First-principles data

r2SCAN+rVV10 gives the (170) facet of HfS3 (space group Cmcm) (S-terminated, with S, Hf, S, S, S, S, Hf, S and Hf beneath) an outward relaxation of surface S atoms relative to the slab center of -0.29 Å. r²SCAN predicts that the (10-10) facet of ErAl2Ge2 (space group P-3m1) (terminated by half a plane of Er, with AlGe beneath) has an outward relaxation of surface Er atoms relative to the slab center of -0.36 Å. r2SCAN+U predicts that the (101) facet of MnNbF6 (space group P-1) (F-terminated, with 2 F beneath) has an outward relaxation of surface F atoms relative to the slab center of 0.06 Å. r²SCAN predicts that the (10-10) facet of Na3Ca3GaP4 (space group P6_3mc) (Ca-terminated, with 2 Na beneath) has an outward relaxation of surface Ca atoms relative to the slab center of -0.30 Å. r2SCAN+rVV10 gives the (10-1) surface of C13H11CdCl2NO5 (space group P21) (ending in H over H (out of HCl), CN, H (out of C2H), C2H2 (out of C2H3), 3 C, H, H (out of C2H3), 2 C (out of C2H), Cl (out of HCl) and Cl) an outward relaxation of surface H atoms relative to the slab center of -0.67 Å. r2SCAN+U predicts that the (11-1) facet of SrV(PO4)2 (space group C2/m) (O-terminated, with half a plane of Sr and PO beneath) has an outward relaxation of surface O atoms relative to the slab center of 0.04 Å. r²SCAN gives the (001) facet of Sr3Al2Ge2 (space group Immm) (Sr-terminated, with Ge beneath) an outward relaxation of surface Sr atoms relative to the slab center of -0.01 Å. r2SCAN+rVV10 predicts that the (110) facet of rock-salt CaSe (CaSe-terminated, with CaSe beneath) has an outward relaxation of surface Ca atoms relative to the slab center of -0.19 Å and an outward relaxation of surface Se atoms relative to the slab center of 0.04 Å. r2SCAN+U gives the (0001) facet of NiPtO3 (space group R-3) (Ni-terminated, with 3 O beneath) an outward relaxation of surface Ni atoms relative to the slab center of -0.42 Å. r²SCAN predicts that the (110) surface of K2NiF4-type Ca2SiO4 (space group I4/mmm) (ending in half a plane of O over Ca2SiO2) has an outward relaxation of surface O atoms relative to the slab center of -0.13 Å. r2SCAN+rVV10 gives the (0001) facet of 2H-NbS2 (space group P6_3/mmc) (S-terminated, with Nb beneath) an outward relaxation of surface S atoms relative to the slab center of 0.01 Å. r²SCAN predicts that the (103) facet of LuCo2Ge2 (space group I4/mmm) (Co-terminated, with Ge beneath) has an outward relaxation of surface Co atoms relative to the slab center of -0.41 Å. r²SCAN gives the (103) surface of BaCu2S2 (space group I4/mmm) (ending in Cu over S) an outward relaxation of surface Cu atoms relative to the slab center of -0.47 Å. r²SCAN gives the (001) surface of Sr2CuMnO3S (space group P4/nmm) (ending in O over Sr) an outward relaxation of surface O atoms relative to the slab center of -0.03 Å. r²SCAN predicts that the (101) facet of CaCo2As2 (space group I4/mmm) (As-terminated, with Co beneath) has an outward relaxation of surface As atoms relative to the slab center of 0.08 Å. r²SCAN predicts that the (110) facet of Bi2O2(SeO4) (space group Ccce) (O-terminated, with Bi beneath) has an outward relaxation of surface O atoms relative to the slab center of -0.06 Å. r²SCAN predicts that the (001) facet of SrCu2Ge2 (space group I4/mmm) (terminated by half a plane of Sr, with Ge beneath) has an outward relaxation of surface Sr atoms relative to the slab center of -0.23 Å. r²SCAN gives the (110) surface of NaPb3 (space group Pm-3m) (ending in half a plane of Pb over NaPb) an outward relaxation of surface Pb atoms relative to the slab center of -0.16 Å. r²SCAN predicts that the (001) facet of KHTeOF4 (space group P2_1) (O-terminated, with HF beneath) has an outward relaxation of surface O atoms relative to the slab center of 0.01 Å. r2SCAN+rVV10 predicts that the (11-20) surface of HgIn4As4Se (space group R3m) (ending in HgIn4As4Se over HgIn4As4Se) has an outward relaxation of surface Hg atoms relative to the slab center of -0.57 Å, an outward relaxation of surface In atoms relative to the slab center of -0.47 Å, an outward relaxation of surface As atoms relative to the slab center of 0.27 Å and an outward relaxation of surface Se atoms relative to the slab center of 0.18 Å. r²SCAN gives the (001) facet of Ba(NO3)Cl (space group Pnma) (Cl-terminated, with Ba beneath) an outward relaxation of surface Cl atoms relative to the slab center of 0.05 Å. r²SCAN predicts that the (10-12) facet of CaCuP (space group P6_3/mmc) (CuP-terminated, with 2 Ca beneath) has an outward relaxation of surface P atoms relative to the slab center of -0.13 Å and an outward relaxation of surface Cu atoms relative to the slab center of -0.15 Å. r²SCAN predicts that the (11-20) surface of LiNbO3-type ZnGeO3 (space group R3c) (ending in O over O and O) has an outward relaxation of surface O atoms relative to the slab center of -0.08 Å. r²SCAN gives the (10-12) facet of CaZn2P2 (space group P-3m1) (terminated by half a plane of Ca, with Zn beneath) an outward relaxation of surface Ca atoms relative to the slab center of -0.13 Å.